{"compound": "Co2OsAl3", "space_group": "P-3m1", "system": "(10-10) surface", "method": "r2SCAN", "surface energy σ [J m⁻²]": 2.5}
{"compound": "LaNiIr", "space_group": "Imma", "system": "(011) surface, NM calculation", "method": "r2SCAN", "surface energy σ [J m⁻²]": 1.4}
{"compound": "SrRh2O4", "space_group": "Pnma", "system": "(100) surface", "method": "r2SCAN", "surface energy σ [J m⁻²]": 1.3}
{"compound": "Mg8Cd16Zn7PdO32", "space_group": "C2/m", "system": "(001) surface", "method": "r2SCAN", "surface energy σ [J m⁻²]": 0.7}
{"compound": "Li3MoO4", "space_group": "I-42m", "system": "(001) surface", "method": "r²SCAN+U", "surface energy σ [J m⁻²]": 0.5}
{"compound": "Ta10Ni2Rh3", "space_group": "Pnnm", "system": "(201) surface, no spin", "method": "r2SCAN", "surface energy σ [J m⁻²]": 2.9}
{"compound": "Cd3Te2S", "space_group": "P3m1", "system": "(10-10) surface", "method": "r2SCAN", "surface energy σ [J m⁻²]": 0.4}
{"compound": "Sr3B2N4", "space_group": "Pm-3m", "system": "(110) surface", "method": "r²SCAN+rVV10", "surface energy σ [J m⁻²]": 1.2}
{"compound": "PtRuP8F24", "space_group": "C2", "system": "(11-2) surface", "method": "r²SCAN+rVV10", "remark": "perhaps lowered by a distortion", "surface energy σ [J m⁻²]": 0.1}
{"compound": "Re2O7", "space_group": "Cmc21", "system": "(100) surface", "method": "r2SCAN", "surface energy σ [J m⁻²]": 0.1}
{"compound": "ThTc3B2", "space_group": "P6/mmm", "system": "(11-21) surface", "method": "r2SCAN", "surface energy σ [J m⁻²]": 2.1}
{"compound": "ZnBeScAlO5", "space_group": "Pc", "system": "(101) surface", "method": "r2SCAN", "surface energy σ [J m⁻²]": 1.3}
{"compound": "Zr12ZnAl3", "space_group": "Im-3m", "system": "(100) surface", "method": "r2SCAN", "surface energy σ [J m⁻²]": 1.8}
{"compound": "Sc4Hf9S24", "space_group": "C2/m", "system": "(010) surface", "method": "r²SCAN+rVV10", "surface energy σ [J m⁻²]": 0.9}
{"compound": "TiCr2", "space_group": "Fd-3m", "system": "(311) surface, NM calculation", "method": "r2SCAN", "surface energy σ [J m⁻²]": 3.2}
{"compound": "ordered HfPtSn0.5Ge0.5", "space_group": "R3m", "system": "(11-20) surface", "method": "r²SCAN+rVV10", "surface energy σ [J m⁻²]": 2.3}
{"compound": "Na2NbSi4O11", "space_group": "I4/m", "system": "(001) surface", "method": "r2SCAN", "remark": "may be polar", "surface energy σ [J m⁻²]": 1.2}
{"compound": "HfZn", "space_group": "Pm-3m", "system": "(221) surface", "method": "PBEsol", "surface energy σ [J m⁻²]": 2.1}
{"compound": "Ti4N5", "space_group": "P-1", "system": "(13-1) surface", "method": "r2SCAN", "surface energy σ [J m⁻²]": 1.3}
{"compound": "Cs8PdI6", "space_group": "P4/mmm", "system": "(101) surface", "method": "r²SCAN+rVV10", "surface energy σ [J m⁻²]": 0.2}
{"compound": "ordered Sn0.8Ge0.2O", "space_group": "P4/n", "system": "(001) surface", "method": "r2SCAN", "surface energy σ [J m⁻²]": 0.1}
{"compound": "BaY2O4", "space_group": "Pnma", "system": "(410) surface", "method": "r2SCAN", "surface energy σ [J m⁻²]": 1.2}
{"compound": "Cs3LaF6", "space_group": "Ia-3", "system": "(100) surface", "method": "r²SCAN+rVV10", "surface energy σ [J m⁻²]": 0.3}
{"compound": "FeSi", "space_group": "C2/m", "system": "(31-2) surface", "method": "r2SCAN", "surface energy σ [J m⁻²]": 1.9}